First-principles data

compound & symmetry & case & theory & result \\
\hline
CsKI2O6 & Pm & +1.5% biaxial strain in the (001) plane & HSE06+BSE & E$_{b}$^exc of the direct-exciton ground state 0.861 eV; energy of the first bright exciton 3.509 eV; real part of the complex refractive index at 589 nm with excitonic effects 1.915 \\
C$_{4}$H$_{11}$NO$_{2}$S & Pmn2$_{1}$, #31 & - & G0W0+BSE & E$_{b}$^exc of the direct-exciton ground state 1.671 eV; energy of the first bright exciton 8.043 eV; real part of the complex refractive index at 589 nm with excitonic effects 1.603 \\
pyrite-type O$_{2}$Zn & - & under uniaxial strain of -1.5% in the [111] direction & HSE06+BSE & E$_{b}$^exc of the direct-exciton ground state 1.110 eV; energy of the first bright exciton 3.509 eV; real part of the complex refractive index at 589 nm with excitonic effects 1.910 \\
NaSeO2F & P21/m & - & HSE06+BSE & E$_{b}$^exc of the direct-exciton ground state 3.251 eV; energy of the first bright exciton 2.727 eV \\
CS2 & Cmce & at 0.5 GPa & HSE06+BSE & E$_{b}$^exc of the direct-exciton ground state 2.460 eV; energy of the first bright exciton 3.353 eV \\
C$_{7}$H$_{10}$O$_{5}$ & P1, #1 & P = 4 GPa & HSE06+BSE & E$_{b}$^exc of the direct-exciton ground state 3.266 eV; energy of the first bright exciton 5.069 eV; real part of the complex refractive index at 589 nm with excitonic effects 1.751 \\
N$_{3}$O$_{6}$TlZn & R3, #146 & - & HSE06+BSE & E$_{b}$^exc of the direct-exciton ground state 2.268 eV; energy of the first bright exciton 3.164 eV \\
BeCN$_{2}$ & I-42d, #122 & +1.5% biaxial strain in (001), no Poisson relaxation & HSE06+BSE & E$_{b}$^exc of the direct-exciton ground state 1.101 eV; energy of the first bright exciton 4.977 eV; real part of the complex refractive index at 589 nm with excitonic effects 1.966 \\